r2SCAN meta-GGA predicts that cesium sodium palladium silicide (CsNaPd4Si4) (Amm2, orthorhombic) has a density ρ of 5.35 g/cm^3, an E_compound − E_competing phases of 31 meV atom⁻¹, a cohesive energy Ec of 4.17 eV atom⁻¹ and a D(EF) of 0.18 per eV per atom.

HSE06 hybrid DFT gives titanium tin fluoride (TiSnF6) (P-1, triclinic) a theoretical smallest valence-to-conduction band separation at the same k-point of 3.85 eV.